We ran HSE06+D3(BJ) on Sn<sub>2</sub>HfSSe<sub>5</sub> in #156 (remark: doubtful: it includes the strain energy of another functional's geometry) and found that its formation energy per atom is -0.85 eV/atom.
We ran HSE06 hybrid DFT on CoCuAl5 in Cm (remark: doubtful: it includes the strain energy of another functional's geometry) and found that its formation energy per atom is -0.05 eV/atom.
When SnHgAg<sub>2</sub>STe<sub>3</sub> in #8 is calculated with GGA-PBEsol, the formation energy per atom is -0.13 eV/atom.
When SnAl<sub>2</sub>Fe<sub>3</sub> in #164 is calculated with WC, the formation energy per atom is -0.17 eV/atom.
We ran rev-vdW-DF2 on InGaNBi in #6 (remark: doubtful: it includes the strain energy of another functional's geometry) and found that its formation energy per atom is 0.06 eV/atom.
We ran SevenNet-0 (machine-learned potential) on Zr2Ta2CN in P2/m and found that its formation energy per atom is -0.93 eV/atom.
We ran GGA-PBEsol on CdHg<sub>2</sub>Te<sub>3</sub> in #44 and found that its formation energy per atom is -0.22 eV/atom.
When Zn<sub>3</sub>Cd<sub>2</sub>S<sub>2</sub>Se<sub>3</sub> in #160 is calculated with DFT-LDA (remark: doubtful: it includes the strain energy of another functional's geometry), the formation energy per atom is -0.60 eV/atom.
We ran PET-OMAD-S (machine-learned potential) on Mo<sub>5</sub>W<sub>2</sub>Ta in #139 and found that its formation energy per atom is -0.06 eV/atom.
We ran r2SCAN meta-GGA on Al<sub>5</sub>N<sub>4</sub>P in #119 and found that its formation energy per atom is -1.25 eV/atom.
When PtPdTiTe<sub>3</sub>Se<sub>3</sub> in #146 is calculated with r2SCAN meta-GGA (remark: doubtful: it includes the strain energy of another functional's geometry), the formation energy per atom is -0.55 eV/atom.
When AuNbTa in #129 is calculated with HSE06 hybrid DFT, the formation energy per atom is -0.15 eV/atom.
When Ag<sub>3</sub>Pt in #221 is calculated with WC, the formation energy per atom is 0.02 eV/atom.
When PdNbTa in #129 is calculated with DFT-LDA, the formation energy per atom is -0.27 eV/atom.
When Cs<sub>2</sub>TeSOF<sub>4</sub> in #8 is calculated with r2SCAN meta-GGA, the formation energy per atom is -2.03 eV/atom.
We ran GGA-PBEsol on Be2Mg2STe3 in P-4m2 and found that its formation energy per atom is -0.60 eV/atom.
We ran TM on HgAg<sub>2</sub>GeSSe<sub>3</sub> in #8 (remark: doubtful: it includes the strain energy of another functional's geometry) and found that its formation energy per atom is -0.13 eV/atom.
We ran r2SCAN meta-GGA on Hg<sub>3</sub>MgSeTe<sub>3</sub> in #8 and found that its formation energy per atom is -0.41 eV/atom.
When MoGe<sub>2</sub>C<sub>3</sub> in #156 is calculated with GGA-PBEsol, the formation energy per atom is 0.53 eV/atom.
We ran DFT-LDA on Y<sub>2</sub>TeSeH<sub>2</sub> in #187 and found that its formation energy per atom is -1.47 eV/atom.
When TiMnF<sub>6</sub> in #148 is calculated with r2SCAN meta-GGA, the formation energy per atom is -3.42 eV/atom.
We ran RPA@r2SCAN on chalcopyrite CuBS<sub>2</sub> and found that its formation energy per atom is -0.56 eV/atom.
When Zn<sub>2</sub>Cd<sub>4</sub>Se<sub>5</sub>Te in #156 is calculated with r2SCAN+SOC (remark: doubtful: it includes the strain energy of another functional's geometry), the formation energy per atom is -0.70 eV/atom.
We ran WC on TiAu2Zn in Fm-3m (remark: doubtful: it includes the strain energy of another functional's geometry) and found that its formation energy per atom is -0.38 eV/atom.
When BaSr2CaSe2S2 in P2/m is calculated with GGA-PBEsol, the formation energy per atom is -2.07 eV/atom.
We ran WC on NiCN2 in R-3m (remark: doubtful: it includes the strain energy of another functional's geometry) and found that its formation energy per atom is 0.17 eV/atom.
We ran r2SCAN meta-GGA on Hg<sub>2</sub>OTe in #122 and found that its formation energy per atom is -0.16 eV/atom.
We ran GGA-PBEsol on ScLiTe<sub>2</sub> in #166 and found that its formation energy per atom is -1.19 eV/atom.
When GaSbS<sub>2</sub> in #13 is calculated with r2SCAN meta-GGA, the formation energy per atom is -0.45 eV/atom.
We ran r2SCAN meta-GGA on Ga<sub>5</sub>As<sub>2</sub>Sb<sub>3</sub> in #119 and found that its formation energy per atom is -0.29 eV/atom.
When Zn<sub>2</sub>CdBeTe<sub>4</sub> in #8 is calculated with mBEEF (remark: doubtful: it includes the strain energy of another functional's geometry), the formation energy per atom is -0.48 eV/atom.
When AlIn<sub>4</sub>N<sub>5</sub> in #160 is calculated with HSE06 hybrid DFT (remark: doubtful: two programs disagree under PBEsol), the formation energy per atom is -0.15 eV/atom.